r2SCAN meta-GGA run on BaSrLuBiO6 (space group Pc) finished: main component V_zz of the EFG tensor at Ba = -6.99 ×10²¹ V/m², Ba quadrupolar asymmetry parameter η_Q = 0.34, modulus of the barium nuclear quadrupole coupling e²Qq/h = 39.9 MHz, frequency of the uppermost Ba NQR line = 20.3 MHz, main component V_zz of the EFG tensor at Sr = -3.97 ×10²¹ V/m², Sr quadrupolar asymmetry parameter η_Q = 0.19